Simulation summary

- PtCu3 [No. 47]: MEAM (force field) V/N 12.7 Å³ per atom
- LuNbSe6 [Pm], sheet, 1 layer: PBE+D3(BJ) computed band gap Eg 0.00 eV
- beta-Mn2V2O7 [C2/m], neutral O vacancy (4-fold site), 33-atom cell: PBE+U total spin moment per cell 32 μB, maximum atom-resolved spin moment 4.571 μB
- LuAgV4O12 [No. 2], neutral vacancy on the oxygen sublattice (site 6 of 6), 36 atoms/cell: GGA-PBEsol average outward movement of the atoms coordinating the defect site 0.167 Å, maximum atomic displacement in the host lattice 0.185 Å
- ZrTaS4 [P2/m], sheet, 2 layers: DFT-LDA DOS near EF (about ±0.2 eV) 0.354 states/eV per atom
- Bi2Te3 (bismuth(III) telluride) [No. 166], freestanding sheet, 3L: GGA-PBE computed smallest direct gap 0.467 eV [observed: bulk Bi2Te3 (R-3m): smallest direct gap = 0.18 eV]
- AuIn2AgSn [No. 38]: PET-OMAD-S (machine-learned potential) formation energy per atom -0.02 eV atom⁻¹
- BiSbS3 [C2/m], sheet, 2 layers: DFT-LDA ionization potential 5.71 eV
- Ti4BNS2 [No. 164], neutral vacancy on the boron sublattice, 32-atom host supercell, chemical potentials taken from the elemental phases: PET-OMAD-S (machine-learned potential) energy of formation 1.54 eV
- W3Ge2Si4(100) surface [No. 12], 6.0 Å slab: RPBE (remark: doubtful: it includes the strain energy of another functional's geometry) surface energy σ 2.30 J/m²
- ordered In0.5Ga0.5N [No. 156], substitutional mercury on the indium site, 1/9 substitution: r2SCAN meta-GGA (remark: doubtful: two programs disagree under PBEsol) total spin moment per cell 1 μB
- cinnabar-type HgSe [P3121], (10-10) surface, 13.5 Å film: MACE-MPA-0 (machine-learned potential) surface energy σ 0.19 J/m²
- AgBi2S3Br(010) surface [No. 11], 4.0 Å slab: PBE+D3(BJ) ionization potential 5.48 eV
- ZrTiC2 [Pmmn], (010) surface, 9.1 Å film: GGA-PBE surface energy σ 1.51 J/m²
- MnCoS2 [P-3m1], (10-10) surface, 11.3 Å film: GGA-PBEsol magnetization M 0.51 μB per atom
- Ge2Si(001) surface [No. 15], 9.7 Å slab, dangling bonds saturated with H: HSE06@PBE electron affinity 3.29 eV